At the LDA level, GaInP₂ (space group R3̄m) shows a volume of 18 Å³ per atom.
According to SevenNet-0 (machine-learned potential), K2BiNbO6 (space group P4/mmm) (remark: without LO-TO splitting) has a highest zone-center phonon of 616 cm⁻¹.
In the lab, unstrained TiSrO3 (Pm-3m) shows a density of 5.13 g/cm³ (synthetic). In the lab, unstrained TiSrO3 (cubic perovskite, Pm-3m) shows a = 3.9 Å (ceramic, 298 K, powder XRD). According to PBEsol, cubic TiSrO₃ (space group Pm3̄m) (uniaxially strained by +1.6% along [111]) has a lattice constant a of 3.907 Å, a density of 5.111 g/cm³, a mean distance to the nearest neighbour of 2.112 Å, a shortest distance from O to its first shell of neighbours of 1.953 Å, a longest distance from O to its first shell of neighbours of 1.953 Å and a mean transverse strain of -0.381 %.
At the PBEsol level, Ta₆CP₅ (space group P2/m) shows a density of 11.46 g/cm³, a mean distance to the nearest neighbour of 2.366 Å, a lattice constant a of 6.136 Å, a lattice constant b of 3.393 Å, a lattice constant c of 8.717 Å and a β of the conventional cell of 91.28 °.